DFT results

Within vdW-DF2, 1,3-dimethylimidazol-2-ylidene adsorbed on Mo(110), with half a layer of O in threefold hollows (2×1) (coverage 0.89 per nm², intact) is found to have a shortest bond from adsorbate C to surface Mo of 2.37 Å.
Within rev-vdW-DF2, Mo/N-terminated β-Mo₂N(001) with adsorbed CH₃C(CH₂)(CH₃)N is found to have a shortest bond from adsorbate C to surface Mo of 2.22 Å, a shortest bond from adsorbate N to surface Mo of 2.22 Å, a longest C-C bond length within the adsorbate of 1.54 Å and a C-N bond length within the adsorbate of 1.52 Å.
CHOH on Si-terminated Mo₅Si₃(110) was studied in rev-vdW-DF2, where its shortest bond from adsorbate C to surface Mo equals 2.12 Å, its shortest bond from adsorbate O to surface Si equals 1.91 Å, its C-H bond length within the adsorbate equals 1.10 Å, its C-O bond length within the adsorbate equals 1.56 Å and its O-H bond length within the adsorbate equals 0.99 Å.